Simulation summary

LaO3Y (P3m1, trigonal), +1% biaxial strain parallel to (0001); PET-MAD-S 1.6 (machine-learned potential) (remark: without LO-TO splitting); highest Γ-point phonon frequency 483 1/cm
Ga2InSb3 (P3m1, trigonal); DFT-PBEsol; formation energy from the elements -0.1 eV per atom
Cd2MgO4Zn (Cm, monoclinic), P = 20 GPa; HSE06@PBE; calculated band gap 2.2 eV
MoNbP3Ta (Amm2, orthorhombic), +2% strain applied along the [100] axis; PET-MAD-S 1.6 (machine-learned potential); strain-induced change in total energy 5.719 meV/atom; applied uniaxial stress (σ > 0 for tension) 6.105 GPa
LiSe4Ti2 (Fd-3m, cubic), in the unit cell of LiTi2S4; DFT-PBEsol (remark: doubtful); density of states within about 0.4 eV of the Fermi energy 0.470 states/eV per atom
BiO6Sr2Ta (I4/m, tetragonal); SevenNet-0 (machine-learned potential) (remark: without LO-TO splitting); highest Γ-point phonon frequency 759 1/cm
Ru5Ta3W2 (P2/m, monoclinic), -1% biaxial strain parallel to (001); DFT (r2SCAN); calculated band gap 0.0 eV
O2PbSSn (I4mm, tetragonal); SevenNet-l3i5 (machine-learned potential); mean atomic volume 17 Å³ per atom
SSeSn2 (P4/mmm, tetragonal), -1.6% strain applied along the [100] axis; SevenNet-0 (machine-learned potential); mean atomic volume 26 Å³ per atom
SSn3Te2 (P-3m1, trigonal); DFT-PBE; mean atomic volume 30 Å³ per atom
W3GaN (Pm-3m), -3.6% uniaxial strain along [001]; PET-OMat-S (machine-learned potential); strain-induced change in total energy 30.32 meV/atom; applied uniaxial stress (σ > 0 for tension) -19.44 GPa
Se2W, free-standing 2D crystal, both in-plane lattice constants changed by +2%; DFT-PBE; strain-induced change in total energy 10.80 meV/atom; mean normal membrane stress (tension positive) 2.620 N/m
BrCl2Rb3 (P-6m2, hexagonal), -1.2% strain applied along the [0001] axis; HSE06@PBE; calculated band gap 5.4 eV
AlBi2FeO6 (R3, rhombohedral), +1% biaxial strain parallel to (0001); vdW-DF-cx (remark: not the ground state; doubtful); hole effective mass (harmonic mean over directions) 4.051 m0
tetragonal HfO2, -0.5% biaxial strain parallel to (001); DFT-PBEsol; electron effective mass m* 0.84 m0
Fe2PCl, sheet, +1% uniaxial strain along a shortest lattice vector, other dimensions held; DFT-PBEsol; height difference Δz between the highest and lowest atoms 3.133 angstrom; longest Fe–neighbour distance in the first coordination sphere 2.425 angstrom